Calculated properties

We ran DFT (LDA) on ordered Hf0.5Zr1.5CN (space group Cm) (-3% biaxial strain parallel to (001)) and found that its ΔE vs. the undeformed cell is 43.65 meV atom⁻¹ and its average in-plane normal stress (+ tensile, − compressive) is -20.18 GPa.
When PdTe2 (palladium ditelluride) (space group P-3m1) (shear strain of +2.25% between the [1-100] and [0001] directions) is calculated with PET-OMAD-S (machine-learned potential), the ΔE vs. the undeformed cell is 1.149 meV atom⁻¹ and the stress in shear is 0.675 GPa.
We ran SevenNet-0 (machine-learned potential) on the chromium gallium fluoride CrGaF5 (space group Immm) (+1.5% biaxial strain parallel to (010)) and found that its ΔE vs. the undeformed cell is 4.514 meV atom⁻¹ and its average in-plane normal stress (+ tensile, − compressive) is 3.449 GPa.
We ran MACE-MPA-0 (machine-learned potential) on ordered PbZr0.5Hf0.5O3 (space group Pmm2) (+2% equibiaxial strain in (001), other strain components zero) and found that its ΔE vs. the undeformed cell is 11.55 meV atom⁻¹ and its average in-plane normal stress (+ tensile, − compressive) is 5.911 GPa.
When Ti2HfCN2 (space group P3m1) (+1% biaxial strain parallel to (0001)) is calculated with SevenNet-l3i5 (machine-learned potential), the ΔE vs. the undeformed cell is 3.077 meV atom⁻¹ and the average in-plane normal stress (+ tensile, − compressive) is 4.606 GPa.
When GaN5O14 (space group I-4) (+4.5% biaxial strain parallel to (001)) is calculated with r²SCAN+D3(BJ), the ΔE vs. the undeformed cell is 2.318 meV atom⁻¹ and the average in-plane normal stress (+ tensile, − compressive) is 1.077 GPa.
When ordered Sn1.5GeSi0.5N4 (space group Pm) (+1% biaxial strain parallel to (001)) is calculated with PET-OMat-S (machine-learned potential), the ΔE vs. the undeformed cell is 2.034 meV atom⁻¹ and the average in-plane normal stress (+ tensile, − compressive) is 2.218 GPa.
We ran rev-vdW-DF2 on 1T-tin diselenide (space group P-3m1) (-3% biaxial strain parallel to (0001)) and found that its ΔE vs. the undeformed cell is 16.71 meV atom⁻¹ and its average in-plane normal stress (+ tensile, − compressive) is -3.495 GPa.
When ordered In0.75Ga0.25Se0.75S0.25 (space group P3m1) (-3% biaxial strain parallel to (0001)) is calculated with PBE+D3(BJ), the ΔE vs. the undeformed cell is 15.32 meV atom⁻¹ and the average in-plane normal stress (+ tensile, − compressive) is -2.976 GPa.
We ran MACE-MPA-0 (machine-learned potential) on Mn3TeO6 (manganese orthotellurate) (space group R-3) (-1% biaxial strain parallel to (0001)) (remark: not the ground state) and found that its ΔE vs. the undeformed cell is 1.627 meV atom⁻¹ and its average in-plane normal stress (+ tensile, − compressive) is -2.052 GPa.
We ran MACE-MPA-0 (machine-learned potential) on the strontium cobalt manganese oxide Sr2CoMnO5 (space group P4/mmm) (+2.4% [001] uniaxial strain) and found that its ΔE vs. the undeformed cell is 3.871 meV atom⁻¹ and its uniaxial stress (tension positive) is 3.874 GPa.
We ran PET-OMat-S (machine-learned potential) on CaSc2Si2O8 (space group P-3c1) (-1.6% biaxial strain parallel to (0001)) and found that its ΔE vs. the undeformed cell is 2.899 meV atom⁻¹ and its average in-plane normal stress (+ tensile, − compressive) is -1.943 GPa.
We ran MACE-MPA-0 (machine-learned potential) on the lithium cadmium manganese oxide Li2CdMn3O8 (space group R-3m) (+1.5% biaxial strain parallel to (11-20)) and found that its ΔE vs. the undeformed cell is 3.026 meV atom⁻¹ and its average in-plane normal stress (+ tensile, − compressive) is 2.698 GPa.
When Cd4Hg4S7Se (space group Pm) (+1% biaxial strain in the (001) plane) is calculated with RPBE, the ΔE vs. the undeformed cell is 1.265 meV atom⁻¹ and the average in-plane normal stress (+ tensile, − compressive) is 0.735 GPa.
When the calcium tin lead oxide Ca4SnPbO8 (space group P2/m) (-3% equibiaxial strain in (100), other strain components zero) is calculated with PET-OMAD-S (machine-learned potential), the ΔE vs. the undeformed cell is 22.05 meV atom⁻¹ and the average in-plane normal stress (+ tensile, − compressive) is -9.488 GPa.
When LiNO3 (lithium nitrate) (space group R-3c) (+0.5% [11-20] uniaxial strain) is calculated with PBEsol+D3(BJ), the ΔE vs. the undeformed cell is 0.076 meV atom⁻¹ and the uniaxial stress (tension positive) is 0.543 GPa.
When marcasite iron(II) disulfide (space group Pnnm) (+1.6% [001] uniaxial strain) is calculated with DFT (LDA), the ΔE vs. the undeformed cell is 2.917 meV atom⁻¹ and the uniaxial stress (tension positive) is 4.703 GPa.
We ran DFT-PBE on the scandium indium aluminum nitride ScIn4AlN6 (space group Cm) (-1% [100] uniaxial strain) and found that its ΔE vs. the undeformed cell is 0.775 meV atom⁻¹ and its uniaxial stress (tension positive) is -1.580 GPa.
When ordered Hf0.5Ti0.5O2 (space group Pc) (-1.6% biaxial strain parallel to (001)) is calculated with PET-OMat-S (machine-learned potential), the ΔE vs. the undeformed cell is 5.892 meV atom⁻¹ and the average in-plane normal stress (+ tensile, − compressive) is -5.479 GPa.
When ordered Hf0.25Zr0.5Ti0.25O2 (space group P-42m) (-0.75% biaxial strain parallel to (001)) is calculated with PET-OMat-S+D3(BJ) (machine-learned potential), the ΔE vs. the undeformed cell is 1.512 meV atom⁻¹ and the average in-plane normal stress (+ tensile, − compressive) is -3.082 GPa.
We ran DFT (LDA) on an ultrathin sheet of WS2 (tungsten disulfide) (ε_biax = +2.4% in plane) and found that its ΔE vs. the undeformed cell is 18.33 meV atom⁻¹ and its mean normal membrane stress (tension positive) is 4.205 N/m.
When 2H-copper indium oxide (space group P6_3/mmc) (+1.6% equibiaxial strain in (11-20), other strain components zero) is calculated with DFT-PBEsol, the ΔE vs. the undeformed cell is 7.255 meV atom⁻¹ and the average in-plane normal stress (+ tensile, − compressive) is 5.396 GPa.
We ran DFT-PBEsol on CdZnW2O8 (space group P2) (+3% shear strain between [001] and [010]) and found that its ΔE vs. the undeformed cell is 1.980 meV atom⁻¹ and its stress in shear is 1.795 GPa.
When ordered ZnSe0.875Te0.125 (space group R3m) (-0.75% [0001] uniaxial strain) is calculated with PET-OMat-S (machine-learned potential), the ΔE vs. the undeformed cell is 0.368 meV atom⁻¹ and the uniaxial stress (tension positive) is -0.658 GPa.
We ran DFT-PBEsol on an ultrathin sheet of hafnium zirconium tin selenide HfZrSnSe6 (ε_biax = +3% in plane) and found that its ΔE vs. the undeformed cell is 16.58 meV atom⁻¹ and its mean normal membrane stress (tension positive) is 2.058 N/m.
When Mg3SeTe2 (space group Imm2) (+0.75% biaxial strain parallel to (010)) is calculated with DFT-r2SCAN, the ΔE vs. the undeformed cell is 0.741 meV atom⁻¹ and the average in-plane normal stress (+ tensile, − compressive) is 0.522 GPa.
When the yttrium scandium gallium nitride YScGaN3 (space group P3m1) (+1.5% equibiaxial strain in (0001), other strain components zero) is calculated with PET-OMat-S+D3(BJ) (machine-learned potential), the ΔE vs. the undeformed cell is 7.535 meV atom⁻¹ and the average in-plane normal stress (+ tensile, − compressive) is 6.610 GPa.
We ran PET-OMat-S (machine-learned potential) on MnCoPd3Ni3 (space group P-4m2) (+0.5% biaxial strain in the (001) plane) and found that its ΔE vs. the undeformed cell is 0.412 meV atom⁻¹ and its average in-plane normal stress (+ tensile, − compressive) is 1.005 GPa.
We ran PET-OMat-S (machine-learned potential) on Ti4Al2CN (space group P-3m1) (+2.25% equibiaxial strain in (0001), other strain components zero) and found that its ΔE vs. the undeformed cell is 13.98 meV atom⁻¹ and its average in-plane normal stress (+ tensile, − compressive) is 6.991 GPa.
We ran MEAM (force field) on Fe4Ni3 intermetallic (space group Immm) (-3.6% biaxial strain parallel to (001)) and found that its ΔE vs. the undeformed cell is 35.11 meV atom⁻¹ and its average in-plane normal stress (+ tensile, − compressive) is -13.93 GPa.
When orthorhombic perovskite barium metaplumbate (+0.8% biaxial strain parallel to (001)) is calculated with PET-OMat-S (machine-learned potential), the ΔE vs. the undeformed cell is 1.086 meV atom⁻¹ and the average in-plane normal stress (+ tensile, − compressive) is 1.314 GPa.
When ordered HgS0.5Te0.5 (space group P3m1) (-2% biaxial strain parallel to (0001)) is calculated with AM05, the ΔE vs. the undeformed cell is 5.650 meV atom⁻¹ and the average in-plane normal stress (+ tensile, − compressive) is -1.443 GPa.